First-principles data

1. gadolinium orthotantalate (GdTaO4) (P2/c, no. 13): r2SCAN0 theoretical band gap 6.84 eV